{"formula": "GeCSi6", "sg": "Pm, no. 6", "xc": "PBEsol", "remark": "doubtful: it includes the strain energy of another functional's geometry", "mixing energy relative to GeSi3 and CSi3 in the P2/m structure [meV atom⁻¹]": 22.09}